amorphous SiO<sub>2</sub> after drying, with 1.4 free OH/nm² and exposed, strained Si centers, Ta atom (bonded to 5 N, and to O of the surface) of intact adsorbed Ta(NMe2)5, coverage 0.69 per nm² by HSE06 ΔSCF on r2SCAN+rVV10 geometries (remark: not checked against measurements; one small patch, and a learned potential made the glass; the surface is metastable, as it has a lower form; at best metastable, as a reacted form is lower; less sure for a transition metal in a compound) => Ta 4f7/2 binding energy shift with respect to the Ta atom bonded to 5 N in Ta(NMe2)5 vapour 2.03 eV
an O vacancy with added 2 H near the interface of amorphous HfO2 on amorphous SiO2, 5.5 Å into the amorphous SiO2 from interface 1 by HSE06 hybrid DFT (remark: one site in one model; the passivant doesn't stay bonded at the defect; its depth differs with its charge) => net spin moment, q = +4 0.00 Bohr magnetons
wurtzite GaN, germanium at the gallium position paired with phosphorus at the nitrogen position, charge +1, Cs symmetry, local vibrational mode: the 2nd highest of 3, in a phonon gap by r2SCAN meta-GGA => fraction of the mode's kinetic energy localized on the defect's P atom 0.75, squared amplitude of the normalized mass-weighted eigenvector on a Ga atom 2.22 Å from the defect P, largest of 3 such values 0.12, fraction of the mode's kinetic energy on a Ga atom 2.22 Å from the defect's P atom (2nd largest fraction among 3 such atoms) 0.05, 3rd largest fractional contribution to the mode kinetic energy among the 3 Ga neighbors 2.22 Å away from the P of the defect 0.03, angle between the c axis and the displacement of the defect P atom 24 degrees
otherwise clean germanium (001)-(2×1) surface, reaction Br* + H* → HBr(g) (recombinative desorption) at facing atoms of two dimer rows (Ge-Br and Sn-H), 2.56 nm² cell by r2SCAN+rVV10 (remark: not checked against measurements) => reaction energy to the separated products 1.45 eV, energy change of reaction up to the adsorbed products 0.99 eV, desorption energy of the gas-phase product 0.46 eV
transition state of the gas-phase reaction CoCp(CO) + Si(OOH)(OSiH3)3 → CoH(OOSi(OSiH3)3)Cp(CO), singlet path; second reactant: a molecular model of a hydroperoxide; surface modeled: silica by ωB97X-D3(BJ) => unsigned imaginary frequency ν<sub>i</sub> 1185 cm-1, sum of Hirshfeld atomic charges Σq over the fragment from reactant 1 0.15 e
SiFI₃(a) → SiI₃(a) + F(a) on the Si-terminated (110) face of Mo₅Si₃ by optB88-vdW//rev-vdW-DF2 (remark: not checked against measurements) => ΔE of reaction with adsorbates at infinite separation -1.04 eV
Ga-Zn-O in the amorphous phase (Ga:Zn at. ratio 2:1), Zn atom (bonded to 4 O; 3.98 Å from the defect) at an O vacancy holding one H (charge +1; as H on metal; the missing O was bonded to 2 Ga and 1 Zn; nearest metals Ga at 1.7 Å, Zn at 1.8 Å, Ga at 3.0 Å, Zn at 3.3 Å and Ga at 3.5 Å) by LAK on r2SCAN geometries (remark: such values missed their lab check; a learned potential made the glass) => ⁶⁷Zn NMR quadrupolar coupling parameter C_Q 15.8 MHz
an As vacancy near the interface of pseudomorphic Al0.25Ga0.75As on GaAs(001), 7.8 Å into the Al0.25Ga0.75As from interface 2, at a site bonded to 1 Al + 3 Ga by HSE06 hybrid DFT (remark: one site in one model; a metastable level; this method missed its lab check) => vertical trap level above E<sub>V</sub> of GaAs, charge state +3 → +2 0.39 eV, E(q = +2, geometry of q = +3) − E(q = +2, relaxed geometry) 0.38 eV, ΔQ (+3/+2) 4.6 amu^½ Å
a-InGaZnO<sub>4</sub> terminated by OH at an areal density of 6.9 nm⁻², band of the bend of OH bonded to two Zn (the lower in wavenumber of 2 such; 2 modes per cell) at the reacting site after the step O-MoO2Cl* + H2O → O-MoO2(OH)* + HCl (earlier: MoO2Cl2 binds at O-H and loses Cl as HCl), 1.2 nm² cell by r2SCAN+rVV10 (remark: such values missed their lab check in r2SCAN+rVV10; one small patch, and a learned potential made the glass; the product may have lower forms) => harmonic freq. (intensity-weighted avg.) 767 cm-1, harmonic wavenumber after deuteration (H → D) 579 cm-1
a single Re adatom on Cu(100), unreacted with the surface by RPBE (remark: the same calculation in r2SCAN+rVV10 missed its lab check) => energy gain on adsorption of an isolated atom, E(slab) + E(free atom) − E(adatom/slab) 2.68 eV
aqueous H<sub>3</sub>O⁺ attack on the Si-O bond of the Si(OH)<sub>3</sub>-OSi(CH<sub>3</sub>)<sub>3</sub> cluster (silylated oxide or low-k film model) by acid hydrolysis, 3 further explicit waters, etchant at 1 mol/L, associative path by r2SCAN-D4/SMD//B3LYP-D4 (remark: this method missed its lab check; probably too high, as the hydronium must stay beside the bond) => free energy of the pre-reaction complex with respect to the isolated reactants at 25 °C 23.1 kJ mol⁻¹, ΔG<sub>IM</sub> relative to the sum of the isolated reactants (adduct intermediate, T = 25 °C) 85.4 kJ mol⁻¹, free energy of the second transition state (Si–O bond breaking and hydrogen transfer) with respect to the isolated reactants at 25 °C 82.9 kJ mol⁻¹, G(product complex) − G(separated reactants) at 25 °C 41.3 kJ mol⁻¹
In-Ga-O in the amorphous phase (In:Ga at. ratio 2:1), Ga atom (bonded to 4 O at 1.82 to 1.92 Å), defect-free, quenched sample 4 by LAK on r2SCAN geometries (remark: such values missed their lab check; a learned potential made the glass) => ⁷¹Ga quadrupole coupling constant (C_Q) -17.9 MHz
Sc- and P-codoped o-Hf<sub>0.5</sub>Zr<sub>0.5</sub>O<sub>2</sub> (Pca2₁), Sc at 3.12% and P at 3.12% of the cation sublattice, stress-free, one quasi-random Hf15Zr15ScPO64 cell, uniform polarization reversal with the polar and spacer layers swapping roles by HSE06 on r2SCAN+rVV10 geometries (remark: not checked against measurements; may be too low, as this method's own top may lie elsewhere) => barrier height for polarization switching 41.7 meV per formula unit
Cl-modified TiN(100) (11.2 Cl nm⁻² added to the bare surface), recoil ejection of TiCl from the surface, kick along the outward normal to the group TiCl as a whole, which has 1 Ti-N and 4 Ti-Cl bonds to the surface and whose Ti lies 2.28 Å below the highest atom, 0.71 nm² cell at 0 K by r2SCAN meta-GGA => d(Ti–N) for the bond to the surface before the kick 2.17 angstrom, mean d_Ti-Cl to the surface prior to the kick 2.35 angstrom, pre-kick Ti-Cl bond length in the group 2.28 angstrom, net Bader (AIM) charge on the group in the pre-recoil state 1.37 e, QTAIM charge of the kicked Ti atom prior to the kick 1.92 e, mean Bader charge on the bonded Cl neighbors before the kick -0.57 e
β-Ga<sub>2</sub>O<sub>3</sub> (space group C2/m, #12), calcium at the gallium position paired with zirconium at the gallium position, charge +1, spin 1/2, on the Ga site with 6 O at a mean 2.00 Å and the Ga site with 6 O at a mean 2.00 Å, about C1 symmetry, nucleus: O with 2 Ga at 1.91 to 2.07 Å and 1 Ca at 2.29 Å, with the most spin by PBEsol on HSE06 geometries => ¹⁷O isotropic hyperfine coupling constant -24.5 MHz, electron–nuclear dipolar coupling constant T for ¹⁷O (A∥ = A<sub>iso</sub> + 2T) -76.3 MHz, nuclear quadrupole coupling constant of ¹⁷O -7.03 MHz, N↑ − N↓ in the atom's Voronoi cell 0.521 electrons
intermediate complex in the ligand exchange RhCl(PF₃)₂ + Al(C₂H₅)₃ → Rh(C₂H₅)(PF₃)₂ + Al(C₂H₅)₂Cl in the gas phase, total spin 0, having both the existing and the new bonds by PW6B95-D3(BJ)//ωB97X-D3(BJ) (remark: not checked against measurements) => H<sub>rel</sub> (298 K, separated reactants as zero) -178.4 kJ mol⁻¹